Calculated properties

the CoSi$_{2}$ film grown by thermal ALD from sequential Co(CH$_{2}$CHCH$_{2}$)(CO)$_{3}$ and SiH$_{3}$Cl exposures, in that order, on Si-terminated CoSi$_{2}$(111) (doses: 10 Pa for 2 s then 100 Pa for 10 s, with 5 s purges) was studied in a mean-field microkinetic model on rev-vdW-DF2 (worse than guessing on published processes) (remark: this model missed its lab check; growth from the precursor alone may be false; the model has no sink for the precursor's carbon, so any that stays limits growth; some by-products' volatility is assumed; saturation is unsure, as dense layers rebuild the surface; unlimited, CVD-like growth from an endless supply of gas, with solid C favoured; the amount may depend on the film's assumed reach), where its net Co deposition per ALD cycle at 400 °C equals 27 atoms/nm² and its net Si deposition per ALD cycle at 400 °C equals 53 atoms/nm².